Calculated properties

Compound & Symmetry & System & Method & Remark & Result \\
\hline
ZrSSe & - & sheet & PBE+D3(BJ) & - & unit-cell edge length a 3.702 angstrom; mean distance to the closest neighbouring atom 2.604 angstrom; thickness t measured between outermost atomic centres 3.050 angstrom \\
orthorhombic ordered Cs₀.₅Rb₀.₅AuTe & Pmm2 & 1 + 1 superlattice & PET-OMat-S (machine-learned potential) & doubtful: it relaxed to a cell whose proportions differ from the given one's by over 8% & Voigt–Reuss–Hill shear modulus 3.07 GPa; VRH Young's modulus 8.34 GPa; highest zone-center phonon frequency of the computed cell 189.2 cm-1 \\